Calculated properties

Ir/H/Ir sandwich with fcc (111) leads and an H coverage of 12.1 atoms/nm², layers listed bottom to top, parallel close-packed rows, the two electrodes aligned by PBEsol (remark: the same calculation in r2SCAN missed its lab check; an idealized interface) -> interface-stack work of separation, weakest plane 3.92 J/m2
a-HfO2 with a surface OH coverage of 6.7 per nm², reaction O-[C3H9Si]* + Hf(NMe2)4 → O-Hf(NMe2)3* + [C3H9Si]NMe2 (Hf(NMe2)4 = tetrakis(dimethylamido)hafnium) at a full inhibitor layer of hexamethyldisilazane (bound by SiMe3(NHSiMe3) + H* → SiC3H9* + SiC3H11N; 2.5 per nm²), less one molecule per cell,, 1.19 nm² periodic slab model by r2SCAN+rVV10 (remark: not checked against measurements; from a constrained structure, not a true saddle; one patch of a glass that a learned potential made; other bonds change too) -> transition-state energy referenced to the reactants at infinite separation -0.20 eV, barrier height measured from the adsorbed state 0.83 eV
adsorbate-free Ru(0001), C atom (bonded to 2 H and 2 C; one of 2 alike) of intact adsorbed (benzene)(1,3-cyclohexadiene)ruthenium, areal coverage of 0.99 per square nanometer by PBEsol ΔSCF on r2SCAN+rVV10 geometries (remark: its lab check passed, but had no case like this; partly dissociated, with a bond stretched by over 18%; at best metastable, as a reacted form is lower; the hole is probably overscreened in this small cell; a charge-transfer final state, so the main line may lie higher) -> C 1s core-level binding energy relative to E_F (calibrated against one experimental peak) 284.96 eV
tantalum nitride TaN [P-6m2], isolated [10-10] nanowire with a diameter of 0.57 nm, made, Ta6N6 per period, 12 atoms in total by PBEsol on rescaled r2SCAN geometries (remark: not checked against measurements; run without spin, though it may be magnetic) -> excess energy with respect to bulk at 0 K 1.673 eV per atom, effective surface energy γ_eff at 0 K (excess energy per nominal area) 3.57 J/m2
α-quartz O2Si, Cr substitutional on Si, Q = 0, S = 1, ~C2 by PBEsol on HSE06 geometries -> sum of Cr atomic spin populations 1.72 electrons, sum of O atomic spin populations 0.25 electrons, sum of Si atomic spin populations 0.03 electrons
C substituting for Si close to the interface of SiO2 with the polar 4H-SiC surfaces, 0.8 Å inside 4H-SiC from interface 1, SiO2/4H-SiC on the (0001) Si face by r2SCAN (remark: one site in one model; shallow levels aren't counted; includes a wider rearrangement of the stack) -> thermodynamically stable charge state with E_F at the 4H-SiC valence band maximum 2 e, stable charge state at the CBM of 4H-SiC -1 e
formation of 2 hydrogen adatoms from adsorbed H2 on silicon-terminated tetragonal MoSi2(112) by RPBE//rev-vdW-DF2 (remark: not checked against measurements) -> reaction energy for separately adsorbed reactants and products -0.97 eV
gas-phase dissociation HfCl4(NCMe) → HfCl4 + MeCN, NCMe: acetonitrile by B2GP-PLYP-D3(BJ)//ωB97X-D3(BJ) (remark: not checked against measurements) -> bond dissociation energy (BDE) at 0 K 0.80 eV
Cu2ZnGeTe4 [I-42m], r2SCAN structure by PBEsol + Boltzmann transport with a constant relaxation time (remark: the same calculation in r2SCAN missed its lab check on Hall coefficients for a constant mean free path; without dispersion, so weakly bound layers or chains may lie too far apart; its Fermi surface is small, so slight doping could change this greatly; it has a gap, or nearly one, in some functional, so may be no metal; a component's sign depends on the scattering that is assumed) -> low-field Hall coefficient R_0 for H ∥ a at T = 295 K -111 ×10⁻¹⁰ m³/C, ordinary part of the weak-field Hall coefficient at 295 K for H//c (R_H < 0 if electron-like) -172 ×10⁻¹⁰ m³/C, direction-averaged initial slope dρ_H/dB of the ordinary Hall resistivity at 295 K (negative if electron-like) -131 ×10⁻¹⁰ m³/C
wurtzite-type Al0.75Sc0.25N with yttrium substituted on 8.33% of the cation sites, film orientation (0001), -2% biaxial strain, Al32Sc12Y4N48 simulation cell, one quasi-random structure by PBEsol (remark: the same calculation in r2SCAN+rVV10 missed its lab check) -> in-plane optical dielectric constant (perpendicular to c) 5.48, optical dielectric constant along the c-axis 5.68
He–Mo pair (neutral atoms, isolated), most stable electronic state found, E = 0 for the dissociated atoms by scalar-relativistic ωB97M-V (remark: not checked against measurements) -> interaction energy at a separation of 1.3 Å 5.573 eV, interaction energy at a separation of 1.4 Å 3.808 eV, interaction energy at a separation of 1.5 Å 2.720 eV, interaction energy at a separation of 1.6 Å 2.046 eV, interaction energy at a separation of 1.8 Å 1.074 eV, interaction energy at a separation of 2 Å 0.630 eV
amorphous In-Ga mixed oxide with a molar In-to-Ga ratio of 3:1, O atom (bonded to 2 In and 2 Ga; 3.53 Å from the defect) at interstitial H (charge -1; as a hydroxyl; nearest metals In at 2.4 Å, In at 2.5 Å, In at 2.6 Å, Ga at 2.9 Å and In at 2.9 Å) by HSE06 on r2SCAN geometries (remark: such values missed their lab check; a learned potential made the glass; it may ionize in a larger cell; metals trap two of the electrons, and in HSE06 such forms are almost never as stable as charge +1) -> oxygen-17 quadrupolar coupling C_Q -3.62 MHz
initially bare RuAl(110), after adsorbing 12.0 O per nm², 1.00 nm² cell by r2SCAN+rVV10 (remark: a rebuilt layer, which a real surface needn't reach; from a provisional projection; r2SCAN+rVV10's magnetism here may be an artefact; this coverage is unstable against its neighbours, or a lower structure was missed) -> average ICOHP per intact Al–Ru backbond prior to modification, for raised surface Al coordinated to 3 added O -2.08 eV, bond-averaged ICOHP after modification between a lifted surface Al bound to 3 added O and the Ru neighbours to which it is still back-bonded -1.55 eV
Si(110), with one H on each top Si atom, after adsorbing 9.6 H per nm², 1.25 nm² cell by RPBE//r2SCAN+rVV10 (remark: a rebuilt layer, which a real surface needn't reach; r2SCAN+rVV10 missed its lab check on level shifts) -> shift of the vacuum level from the unmodified surface, relative to the potential deep in the slab 0.07 eV
low-density a-InGaZnO4 model with ρ = 5.24 g·cm⁻³, Zn atom (neighbours O at 1.84, 1.90 and 1.97 Å; nearest metal Ga at 3.14 Å; 2.07 Å from the defect) at an O vacancy (charge +1; the missing O was bonded to 2 Ga and 1 Zn; nearest metals Ga at 1.8 Å, Zn at 2.1 Å, Ga at 2.7 Å, Zn at 3.1 Å and Zn at 3.6 Å) by LAK on r2SCAN geometries (remark: not checked against measurements; a learned potential made the glass; the isotropic part lacks core polarization; this form is never the stable one in HSE06) -> isotropic value of the ⁶⁷Zn hyperfine A tensor -1.9 MHz, zinc-67 principal hyperfine parameter A of smallest magnitude -5.1 MHz, principal ⁶⁷Zn HFCC (middle in magnitude) 6.4 MHz, ⁶⁷Zn hyperfine coupling A_zz (largest-magnitude principal value) -6.8 MHz
AlN(0001) with three NH2 and one NH3 per four surface Al atoms, aniline adsorbed, 1.00 nm² periodic slab model by r2SCAN+rVV10 (remark: the polar slab has an unscreened field) -> smallest adsorbate–substrate H–H separation 2.30 Å, net molecular charge in the adsorbed state (Bader partitioning) 0.02 e
the reaction SiHI* → SiI* + H* on Si-terminated PtSi(011) (axes b < a < c) by optB88-vdW//rev-vdW-DF2 (remark: not checked against measurements) -> reaction energy for separately adsorbed reactants and products -0.45 eV
Cu-Al compound CuAl2 [I4/mcm], free-standing (110) slab, 0.71 nm thick,, 7-atomic-layer slab, both surfaces Al-terminated, unrelaxed spacing of 0.77 Å to the subsurface Cu layer, T = 300 K, transport along [1-1-1] by r2SCAN (remark: not checked against measurements) -> G_ball/W 9.53 G₀/nm, G_ballistic/A 1.05 ×10¹⁵ S/m², bulk-normalized ballistic conductance per area 1.09, bulk-normalized conductivity (CRTA, same τ as bulk) 1.01
bare Cu(111), bis(ethylcyclopentadienyl)ruthenium adsorbed on a full inhibitor layer of 3-hexyne (bound by hexyne → C6H9* + ½ H2; 2.7 per nm²), less one molecule per cell,, 1.48 nm² cell, gas at 10 Pa by transition-state theory on rev-vdW-DF2//r2SCAN+rVV10 (remark: not checked against measurements; with estimated vibrations) -> common logarithm of the fraction of sites occupied by the intact molecule at equilibrium at 250 °C, disregarding reactions -6.6
Mo [Im-3m], triaxial tension, σ_1 = σ_2 = σ_3 by r2SCAN (remark: past the first instability in r2SCAN) -> strain energy at 6% mean linear strain 356.1 meV per atom, strain energy at 8% mean linear strain 595.8 meV per atom, strain energy at 10% mean linear strain 876.4 meV per atom, strain energy at 12% mean linear strain 1188.4 meV per atom, strain energy at 14% mean linear strain 1523.8 meV per atom, strain energy at 16% mean linear strain 1875.7 meV per atom
a free-standing (10-10) film of 3 cation layers cut from wurtzite (P63mc) GaN, bare by r2SCAN+rVV10 (remark: this method missed its lab check) -> Δd_1,2/d_bulk (cation layers counted from the surface, average of both surfaces) -3.1 %
CH3CCH adsorbed on Ru/Si-terminated CsCl-type RuSi(110) by optB88-vdW//rev-vdW-DF2 (remark: the same calculation in rev-vdW-DF2 missed its lab check on binding energies) -> G_ads (harmonic), 10 Pa, 200 °C -0.36 eV, G_ads (harmonic), 10 Pa, 300 °C -0.09 eV, G_ads (harmonic), 10 Pa, 400 °C 0.18 eV
F⁻-mediated Si–N bond scission in aqueous solution at a SiF-NH vertex of the Si4(NH)6 cage (silicon nitride cluster model, H on the other vertices), plus 3 explicit H2O, etchant conc. 1 M, proceeding associatively by B3LYP-D4/C-PCM (remark: this method missed its lab check; ωB97M-V's Si-N barriers are far below those from measured etch rates) -> free-energy increase ΔG at 25 °C between the two states identified by ωB97M-V as setting the barrier 52.5 kJ mol⁻¹
O vacancy in the interfacial region between Al2O3 and the Ga-terminated GaAs(001) substrate, 0.1 Å into the amorphous Al2O3 from interface 1, the upper cation-terminated (001) face of GaAs against Al2O3, total charge 0, reaction: the O vacancy + H2 → 2 H on its cations by RPBE + transition-state theory with a kT/h prefactor (remark: one path at one site in one model; not checked against measurements) -> log10 of the zero-point-energy-corrected forward reaction frequency in Hz (s⁻¹) at 125 °C 7.8, log10 of the zero-point-energy-corrected forward reaction frequency in Hz (s⁻¹) at 400 °C 10.1, log10(k_reverse [s⁻¹]) at 125 °C, incl. ZPE -2.6, log10(k_reverse [s⁻¹]) at 400 °C, incl. ZPE 4.0
amorphous In-Zn oxide (In:Zn = 1:1), O atom (bonded to 2 In and 2 Zn at 1.94 to 2.36 Å), defect-free, quenched sample 4 by HSE06 on r2SCAN geometries (remark: such values missed their lab check; a learned potential made the glass) -> oxygen-17 quadrupolar coupling C_Q -1.80 MHz
Zn(CH3)2 + SiH4 → Zn(SiH3)(CH3) + CH4 (silylation, gas phase) by ωB97X-D3(BJ) -> Zn-Si distance (new bond, first product) 2.36 Å, Zn–Si Mayer bond order in the first product (new bond) 0.93, Hirshfeld atomic charge of zinc in product 1 0.41 e, r(H–C) for the bond formed in the second product 1.10 Å, H–C Mayer bond order in the second product (new bond) 1.00
defect complex of an oxygen vacancy and an added nitrogen atom near the a-Al2O3/a-InGaZn4O7 heterointerface, 0.2 Å into the a-InGaZn4O7 from interface 2 by r2SCAN (remark: one site in one model; a lower structure may be missing; includes a wider rearrangement of the stack; not checked against measurements) -> N binding energy with E_F at the valence band edge of a-InGaZn4O7 (free-atom reference, positive = bound) 3.12 eV
copper oxide Cu2O [Pn-3m], Na interstitial, at the chemical-potential limit giving the lowest formation energy, Δμ(Na) = -1.89 eV (elemental reference) by r2SCAN with HSE06 band edges (remark: a lower state may be missing; the defect may not keep this charge in a larger cell; not checked against measurements) -> formation energy at the VBM for charge state -1 5.10 eV
Al2O3, recoiling Al atom, corundum structure, bonded to 6 O, 190-atom cell at 0 K, kicked about 3° off the line of one of its bonds, away from that neighbour, 14° from pointing at a bonded neighbour, 61° from the c axis, on a line that passes 0.5 Å from the O atom 1.9 Å ahead, one trajectory after a recoil of 29.7 eV by r2SCAN (remark: not checked against measurements) -> total formation energy of the relaxed residual defects 11.45 eV
stepped 4H-SiC(0001) surface with bilayer steps, H-terminated except at the reaction site, reaction SiH4(g) → SiH3* + H* (dissociative adsorption; SiH3 goes to the C atom and H to the Si atom) at an atom of a step's edge and the lower terrace's nearest (bare C and bare Si), 2.62 nm² simulation cell by r2SCAN+rVV10 (remark: this method missed its lab check on barriers) -> ΔE‡ (from the adsorbed state) 0.14 eV, apparent barrier referenced to separated reactants -0.07 eV, reverse barrier 3.20 eV, max(E_j − E_i) over all states i and later states j of the reaction path 0.14 eV
monoclinic P21/c Hf0.5Zr0.5O2 with 18.8% cation-site Tm doping and 4.69% of O sites vacant for charge compensation, fully relaxed, single Hf13Zr13Tm6O61 SQS by r2SCAN (remark: not checked against measurements) -> pseudocubic short-axis length 5.196 Å, pseudocubic lattice parameter b_pc, with a_pc ≤ b_pc ≤ c_pc 5.218 Å, longest edge of the pseudocubic cell 5.345 Å
gaseous SnCl2I2, name: dichlorodiiodotin by B2GP-PLYP-D3(BJ)//ωB97X-D3(BJ) (remark: not checked against measurements; probably a little low, as the bonds to iodine come out too short) -> VEA 1.62 eV, VDE of the anion 3.35 eV